DFT results

Compound; Space group; Case; Method; Remark; Result; experiment
Dy2Ho2Ir3; R-3m; -; r2SCAN; -; volume per atom 21.9 Å3/atom; -
Bi2Ca2O5; P-1; -; the study of doping limits (r²SCAN, against HSE06's band edges); -; p-type doping limit relative to the valence band maximum 1.14 eV; -
Pd3Tl2S2; R-3m; (0001) surface; RPBE; relaxed again to a volume 10% larger than its try's; E_ad of H using RPBE 0.25 eV; -
O2RbY; R-3m; -; r²SCAN+rVV10; -; E_f -3.02 eV per atom; -
orthorhombic GdO3V; -; neutral missing O atom; r²SCAN+U; -; change in net spin moment caused by a single vacancy -2 μ_B; -
GaNb6Sn(111); Pm-3; -; r2SCAN; -; γ_surf 1.92 J/m2; -
Ca2GaNi16; R3m; -; r2SCAN; -; volume per atom 12.5 Å3/atom; -
ThMn2Ge2; I4/mmm; -; r2SCAN; -; "modulus of rigidity (G) 64 GPa; elastic modulus 158 GPa"; -
3C-SiC; F-43m; interstitial S; the study of a defect in DD-RSH-CAM (with r²SCAN's lattice and size correction); -; "donor level below the CBM (DD-RSH-CAM) 1.45 eV; min(E_T − E_V, E_C − E_T) for the deepest defect level in DD-RSH-CAM 1.01 eV"; -
Pb4(CO3)I6·H2O; P2_1/m; -; r²SCAN+rVV10; -; "calculated density 6.58 g/cc; energy above the convex hull of competing phases 23 meV/atom; cohesive energy (E_coh) 3.65 eV per atom"; -
Si4V3Zr2; P2_1/c; -; r2SCAN; -; "calculated density 5.55 g/cc; energy above the convex hull of competing phases -60 meV/atom; cohesive energy (E_coh) 5.72 eV per atom; Fermi-level density of states 0.47 per eV per atom"; -
As2GeSe4; R-3m; -; the single-layer tool (HSE06, on r²SCAN+D4's structure); -; HSE06 energy gap of a single layer in vacuum 0.99 eV; -
CuPt5Se8; F-43m; -; r2SCAN; -; E_f -0.35 eV per atom; -
BeCa2P2(130); Cmc2_1; -; the study of adsorption in HSE06+D4 (starting from r²SCAN's structures); -; "adsorption energy of oxygen from HSE06 with the D4 dispersion correction -0.46 eV; adsorption energy of sulfur from HSE06 with the D4 dispersion correction -1.21 eV; HSE06+D4 adsorption energy difference (O minus S) 0.743 eV"; -
Al6HfTa; P4/mmm; -; r2SCAN; -; bulk elastic modulus 128 GPa; -
Bi2Pb5Se8; P-3m1; -; r²SCAN+rVV10; -; net magnetic moment μ 0.00 μ_B/atom; -
BaZn2O3; Immm; -; G0W0 from r²SCAN; -; one-shot GW band gap 3.48 eV; -
Bi2O2Se(001); I4/mmm; -; r2SCAN; -; E_vac − E_VBM 5.71 eV; Bi2O2Se (I4/mmm): ionisation energy = 5.1 eV (n-type, valence band level)
Br2Na4O; I4/mmm; -; TDDFT on the F centre (PBE0, in an embedded cluster); -; "TDDFT mean energy of the F-centre absorption band 2.63 eV; TDDFT transition energy of the lowest F-center sub-band 2.57 eV; splitting of the F-center band components at the TD-DFT level 0.18 eV"; -
NbS6Ta3; P6_322; -; r2SCAN; -; "calculated density 7.47 g/cc; energy above the convex hull of competing phases -22 meV/atom; cohesive energy (E_coh) 6.08 eV per atom"; -
GaAlO3; R32; -; r²SCAN+rVV10; -; bulk elastic modulus 250 GPa; -
MgO3Sn(023); Cmcm; -; r2SCAN; perhaps lowered by a distortion; γ_surf 1.30 J/m2; -
MgNi3P4Rh3(11-22); P-6m2; spin polarization neglected; r2SCAN; -; E_vac − E_F 4.44 eV; -
La2Bi2Ti3O12; Aea2; -; HSE06; -; "computed minimum direct energy gap 3.55 eV; computed E_gap with SO coupling 3.50 eV"; -